Calculated properties

As1 H18 Na3 P2 [#164] by PET-OMat-S (machine-learned potential) → energy of formation 0.12 eV per atom
C1 N1 Nb2 [#25], neutral antisite C on the N sublattice, supercell size: 32 atoms, reference: pure elements by PET-MAD-S 1.6 (machine-learned potential) → defect formation energy 2.22 eV
(11-20) Cd1 O2 Zn1 surface [#156], thickness t = 6.9 Å by HSE03 → ionization potential 6.65 eV
(100) O4 Ti1 V1 surface [#65], thickness t = 6.4 Å by PBE → net moment 0.17 μB per atom